Computed values

CsH$_2$As (Amm2) by AFQMC -> cohesive energy 2.431 eV/atom